Simulation summary

crystal, space group, system, method, remark, result
wurtzite zinc oxide, "P63mc, #186", "Ni replacing Zn, charge 0, spin 1, about Cs symmetry, nucleus: O with 4 Zn at 1.97 to 1.98 Å, 3.18 Å from the atom with the most spin", r²SCAN on HSE06 geometries, "rough, as it's sensitive to the k-mesh; in a test radical the isotropic part was over 25% off the all-electron value", ¹⁷O A_iso -0.24 MHz; electron–nuclear dipolar coupling constant T for ¹⁷O (A∥ = A_iso + 2T) -0.41 MHz
alpha-alumina, -, "complex formed by F replacing O and La replacing Al, charge 0, spin 1/2, about C1 symmetry, nucleus: O with 4 Al at 1.86 to 2.07 Å, 2.03 Å from the atom with the most spin", r²SCAN on HSE06 geometries, this charge is never the stable one; in a test radical the isotropic part was over 25% off the all-electron value, ¹⁷O A_iso -104 MHz; electron–nuclear dipolar coupling constant T for ¹⁷O (A∥ = A_iso + 2T) -7.75 MHz
C-type yttrium oxide, -, "complex formed by Al replacing Y and Al replacing Y, charge +1, spin 1/2, on the Y site with 6 O at a mean 2.28 Å and the Y site with 6 O at a mean 2.28 Å, about C1 symmetry, nucleus: O with 1 Al at 1.85 Å and 3 Y at 2.34 to 2.38 Å, 2.48 Å from the atom with the most spin", r²SCAN on HSE06 geometries, "a lower, rearranged state exists; in a test radical the isotropic part was over 25% off the all-electron value", ¹⁷O A_iso -29.9 MHz; electron–nuclear dipolar coupling constant T for ¹⁷O (A∥ = A_iso + 2T) -20.1 MHz
HZO, "Pc, #7", "complex formed by Al replacing Hf and La replacing Hf, polar orthorhombic phase, Hf and Zr in alternate (001) planes, charge -1, spin 1/2, about C1 symmetry, nucleus: O with 1 Al at 2.00 Å, 1 Hf at 2.08 Å, 1 O at 2.20 Å and 1 Zr at 2.22 Å, 2.2 Å from the atom with the most spin", HSE06, this charge is never the stable one, ¹⁷O A_iso -69.6 MHz; electron–nuclear dipolar coupling constant T for ¹⁷O (A∥ = A_iso + 2T) -57.7 MHz; electric quadrupole interaction constant eQV_zz/h of O-17 -4.71 MHz; quadrupole asymmetry parameter 0.21; Voronoi spin population of the atom 0.352 electrons; integrated s spin density inside the atomic PAW sphere 0.011 electrons